Compound & Space group & Theory & Result \\
\hline
PbBrCl (lead bromochloride) & Pnma, No. 62 & r2SCAN with spin–orbit coupling & r2SCAN gap with SOC 3.20 eV \\
C₁₀H₁₈N₈O₁₄U & P1̄, No. 2 & HSE06 & calculated minimum direct band gap 3.65 eV; calculated band gap with SOC 3.46 eV; calculated smallest same-k valence-to-conduction gap with SOC 3.46 eV \\
ScNa₃Br₆ & P3̄1c, No. 163 & r2SCAN+rVV10 & bandgap pressure coefficient αP -20.9 meV/GPa; calculated volume deformation potential of the band gap aV 0.41 eV; calculated direct band gap deformation potential ∂Eg,dir/∂ln V 0.41 eV; inverse volume compressibility 19.8 GPa \\
NZP-type RbZr₂As₃O₁₂ & - & r2SCAN & formation energy relative to the convex hull 0.0 meV per atom; atomisation energy per atom 5.33 eV per atom; D_calc 3.83 g/cm3 \\